Computed values

amorphous InGaZnO4 of low density (5.24 g/cm³), In atom (with a share of the trapped electrons; neighbours O at 2.06, 2.11 and 2.13 Å; nearest metal In at 2.86 Å; 5.0 Å from the defect) at interstitial H (charge -1; as a hydroxyl; nearest metals Zn at 2.4 Å, In at 2.6 Å, In at 3.0 Å, Ga at 3.2 Å and Ga at 3.2 Å)
functional: HSE06 ΔSCF on r²SCAN geometries
remark: not checked against measurements; a learned potential made the glass; metals trap two of the electrons, and in HSE06 such forms are almost never as stable as charge +1; includes a lasting rearrangement of the glass; without the cell's charged background, about 0.2 eV higher per unit of positive charge
EB(In 3d) − ⟨EB(In 3d, defect-free film)⟩: -0.07 eV